According to CCSD(T)//ωB97X-D3(BJ), the gas-phase dissociative electron attachment e⁻ + AlH3(PMe3) → AlH2(PMe3) + H⁻ (remark: not checked against measurements) has a thermochemical threshold energy at 0 K of 2.86 eV.